{"compound": "LaGeSe4", "space_group": "P2_1/m", "method": "r²SCAN+D4", "volume [Å³/atom]": 24.6}
{"compound": "Zr4MoRuC2N2", "space_group": "Pmma", "method": "r2SCAN", "volume [Å³/atom]": 13.1}
{"compound": "NbO(AsO4)", "space_group": "P2_12_12_1", "method": "r2SCAN", "volume [Å³/atom]": 15.7}
{"compound": "Bi2TiO5", "space_group": "Cmc2_1", "method": "r2SCAN", "volume [Å³/atom]": 15.5}
{"compound": "Y5MnGa3", "space_group": "P6_3/mcm", "method": "r2SCAN", "volume [Å³/atom]": 24.6}
{"compound": "Ni12Rh2O15", "space_group": "C2/m", "method": "r²SCAN+U", "volume [Å³/atom]": 9.6}
{"compound": "SrCaHf2O6", "space_group": "P42mc", "method": "r²SCAN+rVV10", "volume [Å³/atom]": 13.1}
{"compound": "AgGaSi3H2Cl3", "space_group": "P-1", "method": "r2SCAN", "volume [Å³/atom]": 21.1}